Simulation summary

Q: What does r2SCAN+U give for trigonal KMnInF₆ [P3̄1c]?
A: The n-type DOS effective mass is 0.40 mₑ, the conduction-band effective DOS at 300 K is 6.4e+18 per cm³, the spacing of the two lowest conduction bands in the spin channel of the CBM is 0.63 eV, the ΔE from CBM to opposite-spin CBM is 0.21 eV, the hole density-of-states effective mass is 26 mₑ and the VB effective density of states at 300 K is 3.4e+21 per cm³.

Q: What does r2SCAN+rVV10 give for monoclinic ordered K₁.₅Na₀.₅NpTe₃ [C2/m]?
A: The n-type DOS effective mass is 15 mₑ, the conduction-band effective DOS at 300 K is 1.5e+21 per cm³, the spacing of the two lowest conduction bands in the spin channel of the CBM is 0.04 eV, the hole effective mass is 11 mₑ, the hole density-of-states effective mass is 7.7 mₑ and the VB effective density of states at 300 K is 5.3e+20 per cm³.

Q: What does DFT (r2SCAN) give for triclinic Cu₅O₄(AsO₄)₂ [P1̄]?
A: The n-type DOS effective mass is 3.6 mₑ, the conduction-band effective DOS at 300 K is 1.7e+20 per cm³, the spacing of the two lowest conduction bands in the spin channel of the CBM is 0.09 eV, the hole effective mass is 7.5 mₑ, the hole density-of-states effective mass is 9.0 mₑ and the VB effective density of states at 300 K is 6.7e+20 per cm³.

Task: estimate the DFT (r2SCAN) result for tetragonal Rb₂MgH₂F₂ [I4/mmm].
Answer: n-type DOS effective mass 0.50 mₑ, conduction-band effective DOS at 300 K 8.8e+18 per cm³, CB1–CB2 separation 1.90 eV, hole effective mass 1.6 mₑ, hole density-of-states effective mass 2.9 mₑ and VB effective density of states at 300 K 1.2e+20 per cm³

Task: estimate the r2SCAN+rVV10 result for monoclinic Na₂DyTmTe₄ [P2/m].
Answer: n-type DOS effective mass 1.1 mₑ, conduction-band effective DOS at 300 K 2.9e+19 per cm³, CB1–CB2 separation 0.01 eV, hole effective mass 0.52 mₑ, hole density-of-states effective mass 0.96 mₑ and VB effective density of states at 300 K 2.4e+19 per cm³

Task: estimate the r2SCAN+rVV10 result for monoclinic C₄H₅FO₂ [P2₁/c].
Answer: n-type DOS effective mass 3.2 mₑ, conduction-band effective DOS at 300 K 1.5e+20 per cm³, CB1–CB2 separation 0.00 eV, hole effective mass 7.6 mₑ, hole density-of-states effective mass 13 mₑ and VB effective density of states at 300 K 1.1e+21 per cm³

Q: What does r2SCAN+rVV10 give for monoclinic TlSr₂LaS₄ [P2/m]?
A: The n-type DOS effective mass is 0.91 mₑ, the conduction-band effective DOS at 300 K is 2.2e+19 per cm³, the CB1–CB2 separation is 1.30 eV, the hole effective mass is 0.52 mₑ, the hole density-of-states effective mass is 0.56 mₑ and the VB effective density of states at 300 K is 1.1e+19 per cm³.

Q: What does DFT (r2SCAN) give for orthorhombic Sr₂Pb₂YCu₃O₈ [Pmna]?
A: The n-type DOS effective mass is 1.5 mₑ, the conduction-band effective DOS at 300 K is 4.6e+19 per cm³, the spacing of the two lowest conduction bands in the spin channel of the CBM is 0.00 eV, the hole effective mass is 0.60 mₑ, the hole density-of-states effective mass is 2.0 mₑ and the VB effective density of states at 300 K is 7e+19 per cm³.

Task: estimate the DFT (r2SCAN) result for BaSr3N2H2 [Cm].
Answer: n-type DOS effective mass 2.4 mₑ, conduction-band effective DOS at 300 K 9.1e+19 per cm³, CB1–CB2 separation 0.36 eV, hole effective mass 8.2 mₑ, hole density-of-states effective mass 11 mₑ and VB effective density of states at 300 K 8.8e+20 per cm³

Q: What does DFT (r2SCAN) give for tetragonal Li₂SrZrO₄ [I4̄2m]?
A: The n-type DOS effective mass is 0.72 mₑ, the conduction-band effective DOS at 300 K is 1.5e+19 per cm³, the CB1–CB2 separation is 0.89 eV, the hole effective mass is 4.4 mₑ, the hole density-of-states effective mass is 8.4 mₑ and the VB effective density of states at 300 K is 6.1e+20 per cm³.

Task: estimate the r2SCAN+rVV10 result for CdTe [R-3m].
Answer: n-type DOS effective mass 0.36 mₑ, conduction-band effective DOS at 300 K 5.4e+18 per cm³, CB1–CB2 separation 0.27 eV, hole effective mass 0.47 mₑ, hole density-of-states effective mass 1.5 mₑ and VB effective density of states at 300 K 4.8e+19 per cm³
In experiments on CdTe (zincblende, F-43m), the hole mass is 0.63 m_e (300 K).

Q: What does r2SCAN+rVV10 give for triclinic SeF [P1]?
A: The n-type DOS effective mass is 4.6 mₑ, the conduction-band effective DOS at 300 K is 2.5e+20 per cm³, the CB1–CB2 separation is 0.15 eV, the hole effective mass is 1.6 mₑ, the hole density-of-states effective mass is 4.8 mₑ and the VB effective density of states at 300 K is 2.6e+20 per cm³.

Task: estimate the r2SCAN+rVV10 result for orthorhombic BaSrMnTe₃ [Pnma].
Answer: n-type DOS effective mass 0.66 mₑ, conduction-band effective DOS at 300 K 1.3e+19 per cm³, spacing of the two lowest conduction bands in the spin channel of the CBM 0.02 eV, hole effective mass 1.7 mₑ, hole density-of-states effective mass 1.5 mₑ and VB effective density of states at 300 K 4.8e+19 per cm³

Q: What does DFT (r2SCAN) give for tetragonal TlEuMo₂O₈ [P4/nnc]?
A: The n-type DOS effective mass is 2.9 mₑ, the conduction-band effective DOS at 300 K is 1.3e+20 per cm³, the spacing of the two lowest conduction bands in the spin channel of the CBM is 0.03 eV, the ΔE from CBM to opposite-spin CBM is 3.27 eV, the hole effective mass is 3.5 mₑ and the hole density-of-states effective mass is 4.2 mₑ.

Task: estimate the DFT (r2SCAN) result for MnCr2S4 [C2/m].
Answer: n-type DOS effective mass 8.4 mₑ, conduction-band effective DOS at 300 K 6.1e+20 per cm³, spacing of the two lowest conduction bands in the spin channel of the CBM 0.09 eV, hole effective mass 1.0 mₑ, hole density-of-states effective mass 1.0 mₑ and VB effective density of states at 300 K 2.7e+19 per cm³

Task: estimate the DFT (r2SCAN) result for tetragonal tristrontium aluminate [I4/mmm].
Answer: n-type DOS effective mass 0.69 mₑ, conduction-band effective DOS at 300 K 1.4e+19 per cm³, CB1–CB2 separation 1.66 eV, hole effective mass 1.1 mₑ, hole density-of-states effective mass 2.2 mₑ and VB effective density of states at 300 K 8.1e+19 per cm³

Task: estimate the DFT (r2SCAN) result for trigonal Cs₃Mg₂CdF₉ [P3̄m1].
Answer: n-type DOS effective mass 0.66 mₑ, conduction-band effective DOS at 300 K 1.4e+19 per cm³, CB1–CB2 separation 3.06 eV, hole effective mass 4.4 mₑ, hole density-of-states effective mass 14 mₑ and VB effective density of states at 300 K 1.3e+21 per cm³

Q: What does r2SCAN+rVV10 give for orthorhombic LiHgI [Cmcm]?
A: The n-type DOS effective mass is 1.9 mₑ, the conduction-band effective DOS at 300 K is 6.3e+19 per cm³, the CB1–CB2 separation is 1.85 eV, the hole effective mass is 0.79 mₑ, the hole density-of-states effective mass is 1.8 mₑ and the VB effective density of states at 300 K is 6.3e+19 per cm³.

Q: What does DFT (r2SCAN) give for orthorhombic Sr₂GdCu₂GaO₇ [Ima2]?
A: The n-type DOS effective mass is 2.1 mₑ, the conduction-band effective DOS at 300 K is 7.4e+19 per cm³, the spacing of the two lowest conduction bands in the spin channel of the CBM is 0.00 eV, the hole effective mass is 0.61 mₑ, the hole density-of-states effective mass is 2.3 mₑ and the VB effective density of states at 300 K is 8.6e+19 per cm³.

Q: What does DFT (r2SCAN) give for monoclinic BaLa₂F₈ [C2/m]?
A: The n-type DOS effective mass is 42 mₑ, the conduction-band effective DOS at 300 K is 6.8e+21 per cm³, the CB1–CB2 separation is 0.00 eV, the hole effective mass is 2.3 mₑ, the hole density-of-states effective mass is 6.9 mₑ and the VB effective density of states at 300 K is 4.5e+20 per cm³.

Q: What does DFT (r2SCAN) give for monoclinic Fr₂AmO₂F₄ [C2/m]?
A: The n-type DOS effective mass is 16 mₑ, the conduction-band effective DOS at 300 K is 1.7e+21 per cm³, the spacing of the two lowest conduction bands in the spin channel of the CBM is 0.39 eV, the ΔE from CBM to opposite-spin CBM is 0.91 eV, the hole effective mass is 35 mₑ and the hole density-of-states effective mass is 14 mₑ.

Task: estimate the DFT (r2SCAN) result for monoclinic K₆Ge₂O₇ [P2₁/c].
Answer: n-type DOS effective mass 0.46 mₑ, conduction-band effective DOS at 300 K 7.7e+18 per cm³, CB1–CB2 separation 1.68 eV, hole effective mass 18 mₑ, hole density-of-states effective mass 17 mₑ and VB effective density of states at 300 K 1.7e+21 per cm³

Q: What does r2SCAN+U give for monoclinic BaUMoO₆ [C2/c]?
A: The n-type DOS effective mass is 31 mₑ, the conduction-band effective DOS at 300 K is 4.3e+21 per cm³, the spacing of the two lowest conduction bands in the spin channel of the CBM is 0.00 eV, the hole effective mass is 4.6 mₑ, the hole density-of-states effective mass is 5.8 mₑ and the VB effective density of states at 300 K is 3.5e+20 per cm³.

Task: estimate the DFT (r2SCAN) result for orthorhombic Nd₃RuO₇ [Amm2].
Answer: n-type DOS effective mass 3.4 mₑ, conduction-band effective DOS at 300 K 1.6e+20 per cm³, spacing of the two lowest conduction bands in the spin channel of the CBM 0.01 eV, hole effective mass 13 mₑ, hole density-of-states effective mass 9.5 mₑ and VB effective density of states at 300 K 7.3e+20 per cm³